Task: estimate the r2SCAN meta-GGA result for Sr<sub>2</sub>RaSe<sub>3</sub> [P-3m1, #164] (+1% (11-20) biaxial strain).
Answer: lowest zone-centre optic mode frequency (negative when imaginary) 55.71 cm^-1, average ε<sub>∞</sub> 4.691 and directionally averaged long-wavelength refractive index 2.166